[r2SCAN] GaIn₃N₅Sc (No. 160), (0001)-plane biaxial strain: -1.5%: softest optical mode frequency at q = 0 (negative if unstable) = 49.52 cm^-1